At the PBEsol + transition-state theory with r2SCAN vibrations level, the Pd-Al compound Pd2Al3 (P-3m1) (0.2 at.% excess Al) (remark: the same calculation in r2SCAN missed its lab check on diffusion in compounds; a lower path may exist) shows a diffusion activation energy Q of Pd in the c direction at 300 °C (net atomic transport, not tracer) of 2.98 eV, a log₁₀(D_c / cm² s⁻¹) for net Pd transport at 100 °C (non-tracer) of -42.5, a log₁₀(D_c / cm² s⁻¹) for net Pd transport at 300 °C (non-tracer) of -28.2 and a log₁₀(D_c / cm² s⁻¹) for net Pd transport at 400 °C (non-tracer) of -24.4.

According to ωB97X-D3(BJ), the gas-phase ligand exchange Co(acac)2 + BH3 → CoH(acac) + BH2OC(CH3)(CHC(CH3)(O)) (acac: acetylacetonate) has a transition-state entropy at 298 K and 1 bar (relative to the separated reactants, quartet path, step 2 of 2) of -141.4 J/(mol K) and a zero-point contribution to the transition-state enthalpy (relative to the separated reactants, quartet path, step 2 of 2) of 14.6 kJ/mol.